Computed values

InGaZnO4 (amorphous, quench rate = 270 K/ps), O atom (neighbours Ga at 1.90 Å (which has 4 O), Ga at 1.95 Å (4 O), Zn at 2.09 Å (4 O), In at 2.27 Å (2 O); 2.98 Å from the defect) at an O vacancy holding one H (charge -1; as H on metal; the missing O was bonded to 2 In and 2 Zn; nearest metals Zn at 1.7 Å, Zn at 1.9 Å, In at 2.7 Å, In at 2.7 Å and Ga at 3.2 Å)
functional: LAK ΔSCF on r2SCAN geometries
remark: not checked against measurements; a learned potential made the glass; metals trap two of the electrons, and in HSE06 such forms are almost never as stable as charge +1; includes a lasting rearrangement of the glass; without the cell's charged background, about 0.2 eV higher per unit of positive charge
EB(O 1s) − ⟨EB(O 1s, defect-free film)⟩: 0.78 eV